DFT results

Q: What does MACE-MPA-0 (machine-learned potential) give for ordered Ba0.25Sr0.75 (space group #225)?
A: The volume is 56.2 Å³/atom.

Q: What does PET-OMAD-S (machine-learned potential) give for HfNbO4 (space group #59) (+1% biaxial strain parallel to (001))?
A: The volume is 10.7 Å³/atom.

Task: estimate the PET-MAD-S 1.6+D3(BJ) (machine-learned potential) result for AgCuBr2 (space group P-4m2).
Answer: volume 24.2 Å³/atom

Q: What does LDA give for Hf3Se4Te2 (space group #156)?
A: The volume is 24.7 Å³/atom.